Computed values

M11 predicts that AlIn₂N₄Y [#6] has a computed energy band gap of 7.2 eV.
DFT (PBEsol) predicts that Cd2Ge2AsP2Sb [C2] (remark: without LO-TO splitting) has a highest-frequency Γ mode without LO–TO splitting of 337 cm⁻¹.
DFT (PBEsol) predicts that Br₃CsMg [#194] has a V/N of 32 Å3/atom.
DFT (PBEsol) predicts that CsCl-type CsH [#221] has a computed minimum direct band gap of 2.543 eV. When CsH (Fm-3m) is measured, the band gap is 4.4 eV (at zero pressure).
DFT (r2SCAN) predicts that Co₆Ga₃NbTi₂ [#71] has an enthalpy of formation of -0.5 eV per atom.
DFT (PBEsol) predicts that BaO₆Ta₂ [#162] has a hole effective mass (harmonic mean over directions) of 1.067 m₀, a G_VRH of 38.02 GPa, a Young's modulus E in the Hill approximation of 100.7 GPa, an elastic stiffness c11 of 220.5 GPa and an elastic stiffness c12 of 119.1 GPa.
OFR2 gives Pd3Cu [P4/mmm] a V/N of 14 Å3/atom.
DFT (PBEsol) gives C40 TaGe2 [P6422] a lowest ω_opt(Γ) (< 0 if imaginary) of 76.73 cm⁻¹.
DFT (PBEsol) gives CaO₂Sr [#166] a hole effective mass (harmonic mean over directions) of 0.820 m₀, a G_VRH of 66.67 GPa, a Young's modulus E in the Hill approximation of 164.5 GPa, an elastic stiffness c11 of 187.0 GPa and an elastic stiffness c12 of 59.18 GPa.
DFT (r2SCAN) gives BaCaOSe [#186] (fixed BaCaOS cell) a static dielectric constant of 9.
DFT (PBEsol) gives CuNi₇ [#225] (fixed Ni₇Ag cell) a lowest ω_opt(Γ) (< 0 if imaginary) of 129.1 cm⁻¹.
DFT (PBEsol) predicts that CsF₆LiPd [#149] has a V/N of 17 Å3/atom.